First-principles data

crystal; symmetry; system; method; remark; energy of formation [eV per atom]
ordered CdS0.25Se0.5Te0.25; Pmmm; -; LAK; doubtful: it includes the strain energy of another functional's geometry; -0.6
TaVNb2As2P2; Pmm2; 1 + 1 superlattice; PW91; doubtful: it includes the strain energy of another functional's geometry; -0.7
Ti2NbVCr2N6; P-3m1; 2 + 2 superlattice; LDA; -; -1.4
YBiSc2O6; P-6m2; 2 + 2 superlattice; MACE-MPA-0 (machine-learned potential); -; -3.1